{"formula": "Cu2HfP2", "sg": "P-3m1", "case": "(0001) slab, 12.1 Å film", "xc": "DFT (LDA)", "remark": "doubtful: it includes the strain energy of another functional's geometry", "surface formation energy [J m⁻²]": 0.84}
{"formula": "GeSe2", "sg": "I-42d", "case": "(110) slab, 6.4 Å film", "xc": "DFT (LDA)", "remark": "doubtful: it includes the strain energy of another functional's geometry", "surface formation energy [J m⁻²]": 0.56}
{"formula": "zinc-blende ZnS", "case": "(110) slab, 5.7 Å film", "xc": "RPBE", "surface formation energy [J m⁻²]": 0.45}
{"formula": "hexagonal ReB2", "sg": "P6_3/mmc", "case": "(10-10) slab, 5.0 Å film", "xc": "PET-OMat-S (machine-learned potential)", "surface formation energy [J m⁻²]": 2.96}
{"formula": "orthorhombic CsPbBr3", "sg": "Pnma", "case": "(010) slab, 9.1 Å film", "xc": "revTPSS", "remark": "doubtful: it includes the strain energy of another functional's geometry", "surface formation energy [J m⁻²]": 0.15}
{"formula": "Co3Se4", "sg": "C2/m", "case": "(001) slab, 10.6 Å film", "xc": "PET-OMat-S (machine-learned potential)", "surface formation energy [J m⁻²]": 1.03}
{"formula": "W3Mo", "sg": "Cmmm", "case": "(010) slab, 4.4 Å film", "xc": "EAM (force field)", "surface formation energy [J m⁻²]": 2.46}
{"formula": "IrPt", "sg": "R-3m", "case": "(10-10) surface, 5.5 Å film", "xc": "DFT (LDA)", "surface formation energy [J m⁻²]": 2.67}
{"formula": "Ta2NbC3", "sg": "Immm", "case": "(001) slab, 9.4 Å film", "xc": "DFT-PBE", "remark": "doubtful: it includes the strain energy of another functional's geometry", "surface formation energy [J m⁻²]": 3.45}
{"formula": "cubic AlP", "case": "(110) slab, 5.8 Å film", "xc": "SCAN", "remark": "doubtful: it includes the strain energy of another functional's geometry", "surface formation energy [J m⁻²]": 1.13}
{"formula": "phi-AgIn2", "sg": "I4/mcm", "case": "(101) slab, 13.4 Å film", "xc": "PET-MAD-S 1.6 (machine-learned potential)", "surface formation energy [J m⁻²]": 0.56}
{"formula": "Al3P2As", "sg": "Imm2", "case": "(100) slab, 3.9 Å film", "xc": "PET-OMAD-S (machine-learned potential)", "surface formation energy [J m⁻²]": 0.79}